DFT results

Formula & Symmetry & Case & Functional & Remark & Formation energy [eV] \\
\hline
Pb7S4Se3 & C2/m & neutral S-on-Se antisite (site 1 of 2), 42-atom cell, from the pure elements & PET-OMAD-S (machine-learned potential) & - & -0.03 \\
La$_2$RhAu$_3$Zn$_4$ & P$\bar{4}$m2 & neutral $\mathrm{La_{Au}}$ (4-fold site), 30-atom cell, chemical potentials of the pure elements & BEEF-vdW & doubtful: it includes the strain energy of another functional's geometry & 1.54 \\